First-principles data

H2* → 2 H* over amidinate-covered Ru(10-15) at a Me-amd density of 2.4 nm⁻², 1.69 nm² cell, Me-amd: N,N'-dimethylacetamidinate
functional: rev-vdW-DF2
remark: this method missed its lab check on clean surfaces' barriers; the clean surface's cell may differ in width
energy of the transition state less that on the clean surface, both relative to the gas: 0.35 eV